Computed values

Within r2SCAN, Ba2Pt6SbP (C2/m) is found to have a mean Bader basin volume V_Bader of Ba of 25.4 Å^3, a mean Bader basin volume V_Bader of Pt of 22.8 Å^3, a mean Bader basin volume V_Bader of Sb of 21.4 Å^3 and a mean Bader basin volume V_Bader of P of 13.4 Å^3.
monoclinic ZnPt8Ni2 (C2/m) was studied in r2SCAN, where its mean Bader basin volume V_Bader of Ni equals 10.0 Å^3, its mean Bader basin volume V_Bader of Pt equals 16.1 Å^3 and its mean Bader basin volume V_Bader of Zn equals 9.8 Å^3.